DFT results

formula; symmetry; functional; volume [Å³/atom]
W2Si; I4/mcm; r2SCAN meta-GGA; 14.4
LiMgPdIn; F-43m; r2SCAN meta-GGA; 17.2
ZrBeC; P-6m2; r2SCAN meta-GGA; 10.4
BaCd2As2; P-3m1; r2SCAN meta-GGA; 27.7